Simulation summary

1. CoMnO$_{4}$H (010) [Pm, No. 6]: r2SCAN+rVV10 surface energy γ 2.01 J m-2
2. Ti3Nb2Fe3Ru2Sb5 [Imm2], (051) surface: PBEsol surface energy γ 1.75 J m-2
3. Nb2Fe [I4/mmm], (101) surface: PBEsol surface energy γ 2.69 J m-2
4. Li$_{4}$AsN$_{3}$ (123) [Ibca, No. 73]: r2SCAN surface energy γ 1.31 J m-2
5. HfTi2 [P6/mmm], (11-20) surface: r2SCAN surface energy γ 2.11 J m-2
6. BC3N [R3m], (0001) surface: r2SCAN surface energy γ 0.05 J m-2
7. GaFe$_{2}$Sm$_{5}$ (001) [I4/mcm, No. 140]: r2SCAN surface energy γ 0.92 J m-2
8. Ba$_{4}$P$_{2}$S (100) [I-42d, No. 122]: r2SCAN+rVV10 (remark: may be polar) surface energy γ 0.83 J m-2
9. Cd$_{4}$Hg$_{3}$Te$_{6}$I$_{2}$ (11-21) [P3m1, No. 156]: r2SCAN (remark: perhaps lowered by a distortion) surface energy γ 0.19 J m-2
10. Ba2HF3 [Pn-3m], (111) surface: r2SCAN surface energy γ 0.32 J m-2
11. Be$_{5}$B$_{12}$ (10-11) [R3m, No. 160]: r2SCAN (remark: perhaps lowered by a distortion) surface energy γ 1.72 J m-2
12. Sn$_{5}$OsRu$_{8}$ReTa$_{3}$Lu$_{2}$ (100) [I-4m2, No. 119]: r2SCAN surface energy γ 2.11 J m-2
13. BiGaCl6 [Cm], (130) surface: r2SCAN+rVV10 surface energy γ 0.16 J m-2
14. MnTe$_{6}$O$_{13}$ (3-1-21) [R-3, No. 148]: r2SCAN+U surface energy γ 0.39 J m-2
15. InSn3Sb [Imma], (101) surface: r2SCAN+rVV10 surface energy γ 0.62 J m-2
16. BaRb$_{2}$Te$_{2}$O$_{8}$ (01-15) [R-3m, No. 166]: r2SCAN surface energy γ 0.31 J m-2